First-principles data

According to DFT (LDA), TiIn (Pmma) has a density of states within about 0.4 eV of the Fermi energy of 1.141 states/eV per atom.
According to DFT (PBEsol), monoclinic ordered Ta0.25Nb0.75As (No. 5) has a polycrystalline transverse sound velocity of 3.279 km/s and a θD from elastic constants of 421.5 K.
At the DFT (LDA) level, orthorhombic Hf3SeS2 (No. 63) (remark: doubtful: it includes the strain energy of another functional's geometry) shows an E_mix (ref. HfSe and HfS, both P63/mmc) of 18.48 meV atom⁻¹.
At the DFT (r2SCAN) level, trigonal Ru2BaO6 (No. 162) shows a density of states within about 0.4 eV of the Fermi energy of 0.570 states/eV per atom.
According to AM05, spinel Sc2MgSe4 (No. 227) has a ΔEf of -1.54 eV atom⁻¹.
According to hybrid DFT (HSE06), LuScNb2O8 (Cm) (on the lattice of LuAlNb2O8) (remark: without LO-TO splitting) has a highest phonon wavenumber at q = 0 (without LO–TO splitting) of 953 1/cm.
According to DFT (PBEsol), orthorhombic NiW (No. 63) has an electrical resistivity at 300 K of 14.7 μΩ cm.
At the r2SCANh level, triclinic NaS (No. 2) shows a theoretical minimum vertical band gap of 2.834 eV.
According to rev-vdW-DF2, InS (R-3m) (-3% biaxial strain in the (0001) plane, other dimensions held) has a frequency of the lowest Γ-point optical mode (negative values denote imaginary frequencies) of 45.59 1/cm.
According to hybrid DFT (HSE06), cubic InB3N4 (No. 215) (+2% (111) biaxial strain, out-of-plane dimension fixed) has a theoretical electronic band gap of 4.52 eV.
At the DFT (r2SCAN) level, trigonal Ti3NbSb2P2 (No. 156) (uniaxially strained by +1.5% along [0001]) (remark: without LO-TO splitting) shows a highest phonon wavenumber at q = 0 (without LO–TO splitting) of 412 1/cm.
According to HSE12, orthorhombic Al4NP3 (No. 38) (keeping the Ga4NP3 lattice) has a theoretical electronic band gap of 0.74 eV.